| crystal | symmetry | case | method | remark | result |
|---|---|---|---|---|---|
| clean Pt(111) | - | C atom (in C6H5CoO; bonded to H, 2 C and Co; one of 5 alike) of the adsorbed product of the step CoCp(CO)2 → Co(C5H5)(CO)* + CO*, coverage 0.94 per nm² | r²SCAN ΔSCF on r²SCAN+rVV10 geometries | its lab check passed, but had no case like this; not fully relaxed in its magnetic state; the product may have lower forms | core-level C 1s binding energy (from the Fermi level, calibrated to one measured line) 284.10 eV |
| monoclinic (P21/c) HfO2 with La on 9.38% of the cation sites and V on 9.38% of the cation sites | - | stress-free, one quasi-random Hf26La3V3O64 cell | r²SCAN+rVV10 | not checked against measurements | mean optical permittivity 4.92 |
| C | Fd-3m | Pt on C's site, charge -1, spin 3/2, about Td symmetry, nucleus: C with 4 C at 1.52 to 1.54 Å, 5.06 Å from the atom with the most spin, mean of 12 alike | r²SCAN on HSE06 geometries | - | net spin on the atom (in its Voronoi cell) 0.007 electrons |
| isolated Ag adatom at the A-type step (square microfacet) of Ni(111) | - | - | transition-state theory on RPBE | the same calculation in r2SCAN+rVV10 missed its lab check on barriers; only a scale, as the barrier is under 3 kT | rate per path of hopping on the terrace (25 °C) 2.1e+11 s⁻¹; rate per path of hopping on the terrace (100 °C) 2.8e+11 s⁻¹; rate per path of hopping on the terrace (250 °C) 4.1e+11 s⁻¹; rate per path of hopping on the terrace (400 °C) 5e+11 s⁻¹ |
| SiO<sub>2</sub>(101) (α-cristobalite, 4.9 single silanols/nm²) | - | band of the bend of CH bonded to two C and Ir (the 6th highest in wavenumber of 8 such; one mode per cell) at the reacting site after the step O-H* + Ir(EtCp)(cod) → O-Ir(cod)* + EtCpH (cod = 1,5-cyclooctadiene), 1.6 nm² cell | rev-vdW-DF2 | not checked against measurements; the product may have lower forms | infrared intensity (per cell, field normal to the surface) 5.5 km/mol |
| B4 zinc oxide | - | O<sub>i</sub>, net spin 1 μB at charge +1 and 0 μB at charge 0 | HSE06 | - | mass-weighted displacement ΔQ between the charge states (+1/0) 2.92 amu^½ Å; largest displacement of an atom between the charge states (+1/0) 0.21 Å |
| NiSi | Pnma | randomly placed Mo atoms on Ni sites, 12.0 per 100 lattice sites, or 24% of the Ni sites, atoms at rest, averaged over directions | r²SCAN + Kubo-Greenwood on PBEsol geometries | a cell changed shape, which a film might not allow | residual resistivity 214 μΩ cm; residual resistivity per defect concentration 18 μΩ cm per % of sites |
| 4H-SiC (P63mc) at a substitutional Pb doping level of 7.6×10²⁰/cm³ (1.56% of Si lattice sites) | - | periodic array of neutral dopants, site beside 4 C (hexagonal), at the undoped r2SCAN lattice, site symmetry 3m, no spin-orbit coupling | TASK on r²SCAN geometries | the same calculation in HSE06 missed its lab check; another form is close in energy, and other methods may prefer it | calculated change in the band gap on doping (between the host-like band edges) -0.012 eV |